| crystal | system | theory | remark | ¹⁷O C_Q [MHz] | η<sub>Q</sub> |
|---|---|---|---|---|---|
| amorphous InGaZnO4 of low density (5.24 g/cm³) | O atom (bonded to 1 In and 2 Zn; 2.64 Å from the defect) at an O vacancy holding two H (charge +2; as one H on metal and a hydroxyl; the missing O was bonded to 2 Ga and 1 Zn; nearest metals Ga at 1.8 Å, Zn at 2.0 Å, Ga at 2.7 Å, Zn at 3.1 Å and Zn at 3.6 Å) | r2SCAN | such values missed their lab check; a learned potential made the glass | 4.01 | 0.46 |